DFT results

| compound | system | method | result |
|---|---|---|---|
| a 2-atom Sb cluster on monolayer MoS2 | lowest heaped or upright form | r2SCAN+rVV10 | d_min(Sb-Sb) in the cluster 2.48 angstrom; shortest interatomic distance to S in the surface 3.48 angstrom; total Bader charge of the cluster 0.06 e; sum of the Hirshfeld spin moments of the cluster atoms 0.0 μB; E_adh (vs. isolated cluster at its as-adsorbed geometry, positive if bound) 0.29 eV |
| clean TiN(100) surface with an adsorbed Sb_2 cluster | lowest flat-lying form | r2SCAN+rVV10 | d_min(Sb-Sb) in the cluster 2.69 angstrom; shortest interatomic distance to N in the surface 2.91 angstrom; total Bader charge of the cluster -0.75 e; sum of the Hirshfeld spin moments of the cluster atoms 0.0 μB; E_adh (vs. isolated cluster at its as-adsorbed geometry, positive if bound) 2.50 eV |
| Sb6 cluster on Ta(110) | lowest flat-lying form | r2SCAN+rVV10 | d_min(Sb-Sb) in the cluster 3.07 angstrom; shortest interatomic distance to Ta in the surface 2.74 angstrom; total Bader charge of the cluster -2.99 e; sum of the Hirshfeld spin moments of the cluster atoms 0.0 μB; E_adh (vs. isolated cluster at its as-adsorbed geometry, positive if bound) 21.83 eV |
| Sb_3/α-Al2O3(0001) (clean surface) | lowest heaped or upright form | r2SCAN+rVV10 | d_min(Sb-Sb) in the cluster 2.64 angstrom; shortest interatomic distance to O in the surface 2.18 angstrom; total Bader charge of the cluster 0.00 e; sum of the Hirshfeld spin moments of the cluster atoms 0.9 μB; E_adh (vs. isolated cluster at its as-adsorbed geometry, positive if bound) 1.78 eV |
| Sb_2 cluster on 1L-WS2 | lowest flat-lying form | r2SCAN+rVV10 | d_min(Sb-Sb) in the cluster 2.49 angstrom; shortest interatomic distance to S in the surface 3.65 angstrom; total Bader charge of the cluster 0.07 e; sum of the Hirshfeld spin moments of the cluster atoms 0.0 μB; E_adh (vs. isolated cluster at its as-adsorbed geometry, positive if bound) 0.33 eV |
| a 4-atom Sb cluster on bare AlN(10-10) | lowest flat-lying form | r2SCAN+rVV10 | d_min(Sb-Sb) in the cluster 2.93 angstrom; shortest interatomic distance to N in the surface 2.19 angstrom; total Bader charge of the cluster -0.46 e; sum of the Hirshfeld spin moments of the cluster atoms 0.0 μB; E_adh (vs. isolated cluster at its as-adsorbed geometry, positive if bound) 8.50 eV |
| a 5-atom Sb cluster on bare GaN(10-10) | lowest flat-lying form | r2SCAN+rVV10 | d_min(Sb-Sb) in the cluster 3.02 angstrom; shortest interatomic distance to N in the surface 2.16 angstrom; total Bader charge of the cluster 1.54 e; sum of the Hirshfeld spin moments of the cluster atoms 0.7 μB; E_adh (vs. isolated cluster at its as-adsorbed geometry, positive if bound) 12.15 eV |